First-principles data

beta-Si₃N₄ (0001) surface, 6.0 NH₂/nm² + 6.0 NH/nm², reaction N-Hf(NEtMe)3* + NH3 → N-Hf(NH2)(NEtMe)2* + HNEtMe (co-reactant's ligand exchange; following N-H* + Hf(NEtMe)4 → N-Hf(NEtMe)3* + HNEtMe; the grafted Hf is bonded to one NH and one NH2 of the surface), 1.50 nm² cell / transition-state theory on RPBE//r²SCAN+rVV10 (remark: r2SCAN+rVV10 missed its lab check on barriers) / log10 of the rate constant of crossing the barrier in s⁻¹ (from the adsorbed state, 300 °C): 3.9 / log10 of the rate constant of crossing the barrier in s⁻¹ (from the adsorbed state, 400 °C): 5.3
OH-terminated SiO₂(101) (α-cristobalite, single silanols, 4.9 OH nm⁻²), etch step (*O)3SiBr + HF(g) + H2O(g) → (*O)2SiBrF + *OH + H2O(g) (HF breaking the Si-O back bond, with H2O as the proton's relay), 1.63 nm² cell / transition-state theory on HSE06-D3(BJ)//r²SCAN+rVV10 with a ωB97M-V cluster correction (remark: r2SCAN+rVV10 missed its lab check on barriers; the products lie above the transition state) / log10 of the rate constant of crossing the barrier in s⁻¹ (from the adsorbed state, 25 °C): -12.7 / log10 of the rate constant of crossing the barrier in s⁻¹ (from the adsorbed state, 250 °C): -2.0 / log10 of the rate constant of crossing the barrier in s⁻¹ (from the adsorbed state, 600 °C): 3.6
H-covered Si(001)-2×1, with its top layer of Ge, reaction H* + H* → H2(g) (recombinative desorption) at neighbouring atoms of two dimers in one row (Ge-H and Ge-H), 2.36 nm² cell / transition-state theory on r²SCAN+rVV10 (remark: this method missed its lab check on barriers) / log10 of the rate constant of crossing the barrier in s⁻¹ (400 °C): 1.7 / log10 of the rate constant of crossing the barrier in s⁻¹ (600 °C): 4.6 / log10 of the rate constant of crossing the barrier in s⁻¹ (800 °C): 6.5 / log10 of the rate constant of crossing the barrier in s⁻¹ (1000 °C): 7.8
Si(100)-(2×1), with one OH and one H on each dimer, and every OH on the same side of the row, reaction O-H* + AlMe3 → O-AlMe2* + CH4 (first ligand exchange), 1.18 nm² cell / transition-state theory on HSE06-D3(BJ)//r²SCAN+rVV10 (remark: r2SCAN+rVV10 missed its lab check on barriers) / log10 of the rate constant of crossing the barrier in s⁻¹ (from the adsorbed state, 100 °C): 6.4 / log10 of the rate constant of crossing the barrier in s⁻¹ (from the adsorbed state, 200 °C): 8.1 / log10 of the rate constant of crossing the barrier in s⁻¹ (from the adsorbed state, 300 °C): 9.2 / log10 of the rate constant of crossing the barrier in s⁻¹ (from the adsorbed state, 400 °C): 10.0
α-phase Al₂O₃(0001) surface after hydroxylation, with an areal density of bridging OH of 15.3 nm⁻², reaction O-H* + O-SiCl3* → (O)2SiCl2* + HCl (later ligand exchange; following O-H* + SiCl4 → O-SiCl3* + HCl; the grafted Si is bonded to one O of the surface), 1.37 nm² cell / transition-state theory on RPBE//r²SCAN+rVV10 (remark: r2SCAN+rVV10 missed its lab check on barriers; the products lie above the transition state) / log10 of the rate constant of crossing the barrier in s⁻¹ (100 °C): 1.7 / log10 of the rate constant of crossing the barrier in s⁻¹ (200 °C): 3.9 / log10 of the rate constant of crossing the barrier in s⁻¹ (300 °C): 5.2 / log10 of the rate constant of crossing the barrier in s⁻¹ (400 °C): 6.2
otherwise hydrogen-covered (0001̄) face of 4H-SiC with bilayer steps, reaction SiH3* + H* → SiH2* + H2(g) (elimination from an adsorbed fragment; the group's H leaves with the other site's H, and its Si atom bonds to that site) at an atom of a step's edge and a top atom bonded to it (Si-SiH3 and C-H), 2.62 nm² cell / transition-state theory on HSE06-D3(BJ)//r²SCAN+rVV10 (remark: not checked against measurements) / log10 of the rate constant of crossing the barrier in s⁻¹ (1100 °C): -0.7 / log10 of the rate constant of crossing the barrier in s⁻¹ (1350 °C): 1.4 / log10 of the rate constant of crossing the barrier in s⁻¹ (1600 °C): 3.0
clean Si(001)-2×1, strained by −1.5% in its plane, reaction Ga (second layer) + Si (top layer) → Ga (top layer) + Si (second layer) (direct exchange between the top two layers; the two bonded atoms swap places directly, with no adatom or vacancy to help), 2.29 nm² cell / transition-state theory on r²SCAN+rVV10 (remark: not checked against measurements) / log10 of the rate constant of crossing the barrier in s⁻¹ (from an intermediate, 400 °C): 4.8 / log10 of the rate constant of crossing the barrier in s⁻¹ (from an intermediate, 600 °C): 6.7 / log10 of the rate constant of crossing the barrier in s⁻¹ (from an intermediate, 800 °C): 8.0 / log10 of the rate constant of crossing the barrier in s⁻¹ (from an intermediate, 1000 °C): 8.8
Pt(111) with a terrace Br coverage of 3.7 nm⁻², etch step *PtBr + *Br → PtBr2(g) (the Pt is an adatom, and takes Br from the terrace), 1.07 nm² cell / transition-state theory on rev-vdW-DF2//r²SCAN+rVV10 (remark: not checked against measurements; its electronic state is in doubt; other bonds change too; the products lie above the transition state; the saddle may be that of another motion) / log10 of the rate constant of crossing the barrier in s⁻¹ (25 °C): 10.8 / log10 of the rate constant of crossing the barrier in s⁻¹ (250 °C): 11.5 / log10 of the rate constant of crossing the barrier in s⁻¹ (600 °C): 11.9